Calculated properties

DFT-PBEsol gives the (1 1 0) surface plane of rock-salt NiH (3.9 Å slab) a density of states within about 0.2 eV of the Fermi level of 1.003 states/eV per atom. DFT-PBEsol gives a (110) slab of CuAl (ca. 14 Å thick, outermost aluminum exchanged for indium) (remark: doubtful) a density of states within about 0.2 eV of the Fermi level of 0.290 states/eV per atom. DFT-PBEsol gives the (0 0 1) surface plane of CrB-type CaSi (5.8 Å slab) a density of states within about 0.2 eV of the Fermi level of 1.089 states/eV per atom. DFT-PBEsol gives the (0 0 1) surface plane of rock-salt HfN (11.2 Å slab) a density of states within about 0.2 eV of the Fermi level of 0.320 states/eV per atom. LDA (VWN) gives CuSnO2 (space group P4mm, tetragonal) a density of states within about 0.2 eV of the Fermi level of 0.464 states/eV per atom and a mean Fermi velocity of 3.221 10⁵ m/s. rSCAN gives the (001) surface of Mo (space group Im-3m) (9.5 Å film) a density of states within about 0.2 eV of the Fermi level of 0.913 states/eV per atom. DFT-PBEsol predicts that BiGaNiIr (space group Pmn21, orthorhombic) has a density of states within about 0.2 eV of the Fermi level of 0.502 states/eV per atom. rSCAN gives an atomically thin sheet of 3R-TaS2 (space group R3m, rhombohedral) (3L) a density of states within about 0.2 eV of the Fermi level of 0.713 states/eV per atom.